{"formula": "(100)-oriented monoclinic ScPd6Ga2 surface", "sg": "C2/m, #12", "case": "t_film = 7.6 Å", "xc": "r2SCAN+D3(BJ)", "work function φ [eV]": 4.8}